the gas-phase abstraction Co(EtCp)2 + CH3 → Co(cyclo[C(CHCH3)CHCHCHCH])(EtCp) + CH4 by ωB97X-D3(BJ) => ΔS_rxn at 298 K and 1 bar 6.9 J/(mol K), zero-point energy difference (products minus reactants) 6.1 kJ mol⁻¹